Computed values

BaPbSn2O6 (I4mm) by hybrid DFT (HSE06) => theoretical electronic band gap 2.67 eV
BaSrF4 (P4/mmm) by GW (G0W0@PBE) => theoretical electronic band gap 9.57 eV
TiSnBa₂O₆ (P4mm) by hybrid DFT (HSE06) => theoretical electronic band gap 3.70 eV
AlScLa₂O₆ (P4/mmm), under 10 GPa pressure by DFT (PBEsol) => theoretical electronic band gap 2.86 eV
MnCoLi₂O₄ (I4̄m2) by WC => theoretical electronic band gap 0.00 eV
Ti₃SrBa₂O₉ (P4/mmm) by DFT (PBE) => theoretical electronic band gap 1.68 eV
MoWTe₄, sheet, both in-plane lattice constants changed by +0.75% by DFT (PBEsol) => theoretical electronic band gap 0.00 eV
Ta₅Ti₃C₄ (P3m1), (0001)-plane biaxial strain: -2% by DFT (r2SCAN) => theoretical electronic band gap 0.00 eV
MnS₂ (Pa3̄) by DFT (r2SCAN) => theoretical electronic band gap 0.00 eV
SnCdO₃ (R32) by HSE06+D3(BJ) => theoretical electronic band gap 2.06 eV [experiment: SnCdO3 (perovskite): band gap = 3.0 eV]
SnWO5 (Pm) by DFT (PBE) (remark: doubtful) => theoretical electronic band gap 0.64 eV
WTa₃C₄ (C2/m), +3% equibiaxial strain in (001), other strain components zero by DFT (PBEsol) => theoretical electronic band gap 0.00 eV
SnSi₂C₃ (I4̄m2), (001)-plane biaxial strain: -1.2% by PBE+D3(BJ) => theoretical electronic band gap 1.02 eV
Li₃AgH₈N₄ (I4̄) by HSE06@PBE => theoretical electronic band gap 3.22 eV
BeLi₂SiO₄ (C222₁), -1.5% equibiaxial strain in (001), other strain components zero by PBE0@PBE => theoretical electronic band gap 8.57 eV
cubic perovskite ZnRbF₃ by HSEsol => theoretical electronic band gap 6.10 eV
Zr₂CN (P4/mmm), -1.5% [001] uniaxial strain by DFT (PBEsol) => theoretical electronic band gap 0.00 eV
GaGe2SbSe5 (P3m1) by HSEsol => theoretical electronic band gap 0.25 eV
GeHfO4 (P21/c) by HSE06@PBE => theoretical electronic band gap 4.08 eV
Ga₄TeSe₂S (Cm), (001)-plane biaxial strain: -1.2% by HSE06@PBE => theoretical electronic band gap 0.85 eV
SnCaSe₂Te, sheet by rev-vdW-DF2 => theoretical electronic band gap 0.00 eV
Sn₈PtPd (C222), +3% axial strain along [100] at fixed cross-section by LAK => theoretical electronic band gap 0.00 eV
SnSiO₄ (Cc) by DFT (r2SCAN) => theoretical electronic band gap 3.68 eV
zinc-blende ScN (F-43m), at 4.5 GPa by PBE0 => theoretical electronic band gap 4.37 eV [experiment: ScN (Fm-3m) at ambient pressure: band gap = 0.9 eV]